DFT results

Formula & Symmetry & Theory & Specific surface energy [J m⁻²] \\
\hline
(001) tetragonal Ti$_2$Be$_2$Ga surface & #127 & r2SCAN & 2.48 \\